## LiOsF6 in P312
HSE06 results
theoretical band gap: 3.5 eV

## Ag2Te2Se in C2/m
PBEsol results
theoretical band gap: 0.0 eV

## K2CuBi in Cmcm
r2SCAN50+SOC results
theoretical band gap: 3.0 eV

## In3GaP2As2 in Amm2, +3.38% shear strain between [100] and [010]
HSE06 results
theoretical band gap: 0.7 eV